Formula & System & Functional & Remark & ¹⁷O quadrupolar coupling constant C_Q [MHz] \\
\hline
low-density a-InGaZnO$_4$ (ρ = 5.53 g/cm³) & O atom (bonded to 1 In, 1 Ga and 1 Zn; 2.65 Å from the defect) at interstitial H (charge -1; as a hydroxyl; nearest metals Zn at 2.4 Å, In at 2.5 Å, In at 2.5 Å, In at 2.6 Å and Ga at 2.9 Å) & LAK on r2SCAN geometries & such values missed their lab check; a learned potential made the glass; it may ionize in a larger cell; metals trap two of the electrons, and in HSE06 such forms are almost never as stable as charge +1 & 3.93 \\